First-principles data

Formula  Space group  Functional  Result
MoAl  P4/nmm  DFT (r2SCAN)  interband ε2 (0.5 eV) 4.1; interband ε2 (0.75 eV) 5.5; interband ε2 (1 eV) 8.1; interband ε2 (1.25 eV) 14; interband ε2 (1.5 eV) 17; interband ε2 (2 eV) 13
BaScPt  P4/nmm  r2SCAN+rVV10  unscreened plasma energy of free electrons 2.51 eV; least unscreened plasma energy over polarisations 1.69 eV; lowest plasmon 9.93 eV; plasmonic quality −ε1/ε2 at 633 nm 0.36; sunlight absorbed by an opaque piece 48 %; daylight through a 10 nm film 40 %
ordered MoTe<sub>1.5</sub>Se<sub>0.5</sub>  Pm  hybrid DFT (HSE06)  computed band gap with spin-orbit coupling 0.00 eV
BaPdZnSb2  P4/nmm  r2SCAN+rVV10  colour CIELAB (L*) 69; colour CIELAB (a*) 6; colour CIELAB (b*) -7; colour CIELAB (C*) 9